- RuAl (CsCl prototype), Σ5 (210)[001] symmetric tilt GB, Mn on Ru site, one solute per 1.19 nm² of boundary area: DFT (r2SCAN) (remark: not checked against measurements) solute segregation energy to the energetically preferred site from a substitutional site in bulk RuAl (negative if bound) -0.62 eV